Zr$_{2}$Ga$_{3}$ (Fdd2, No. 43)
functional: RPBE
remark: −2.09 eV and −2.08 eV on other faces
ΔE_OH* (RPBE): -1.395 eV

(11$\bar{2}$2) NiAs-type CuSn surface, slab: large
functional: RPBE
ΔE_OH* (RPBE): 0.13 eV

(0001) Nb$_{3}$GaC$_{2}$ surface (P6$_{3}$/mmc, No. 194), slab: large
functional: RPBE
ΔE_OH* (RPBE): -1.604 eV

CaZn$_{5}$ (P6/mmm, No. 191)
functional: RPBE
remark: −0.90 eV and −1.29 eV on other faces
ΔE_OH* (RPBE): -1.65 eV

(110) L21 Co$_{2}$FeSn surface, slab: large
functional: RPBE
ΔE_OH* (RPBE): -0.26 eV
ΔE_CO* (RPBE): -1.58 eV
ΔE_OH* − ΔE_CO* calculated with RPBE: 1.33 eV

(211) A15 Mo$_{3}$Pt surface
functional: RPBE
ΔE_OH* (RPBE): -0.85 eV

(001) Pd$_{7}$Se$_{4}$ surface (P2$_{1}$2$_{1}$2, No. 18)
functional: RPBE
ΔE_OH* (RPBE): 0.78 eV
ΔE_OOH* (RPBE): 4.25 eV
ΔE_OH* − ΔE_OOH* calculated with RPBE: -3.474 eV

(10$\bar{1}$1) TmZnAlGe$_{2}$ surface (P3m1, No. 156), slab: large
functional: RPBE
ΔE_OH* (RPBE): -0.98 eV

(0001) Ta$_{2}$AlC MAX phase surface, slab: large
functional: RPBE
ΔE_OH* (RPBE): -1.508 eV

(105) Fe$_{3}$Ni$_{2}$ surface (P4/mmm, No. 123)
functional: RPBE
ΔE_OH* (RPBE): -0.68 eV
energy of chlorine adsorption with the revised Perdew–Burke–Ernzerhof (RPBE) functional: -1.41 eV
RPBE ΔΔE_ads (Cl − OH): -0.724 eV

(10$\bar{1}$1) Pt$_{3}$Te$_{2}$ surface (R32, No. 155)
functional: RPBE
ΔE_OH* (RPBE): 0.91 eV
ΔE_OOH* (RPBE): 4.01 eV
ΔE_OH* − ΔE_OOH* calculated with RPBE: -3.103 eV

GdZrSb (I4/mmm), (001) surface
functional: RPBE
ΔE_OH* (RPBE): -1.52 eV
ΔE_OOH* (RPBE): 1.75 eV
ΔE_OH* − ΔE_OOH* calculated with RPBE: -3.274 eV